Calculated properties

| Formula | Case | Functional | Remark | Core-level Ti 2p3/2 binding-energy shift (relative to the substrate's own line) [eV] |
|---|---|---|---|---|
| bare, unpassivated (100) TiN | surface Ti atom (bonded to 5 N, and to Br of the adsorbate; 0.1 Å below the adsorbate-free surface's top heavy atom; one of 3 alike) beside reacted SiBr4 (split into Br3Si (on Ti) and Br (on Ti)), coverage 0.86 per nm² | RPBE ΔSCF on r2SCAN+rVV10 geometries | its lab check passed, but had no case like this; other products may be lower | 0.19 |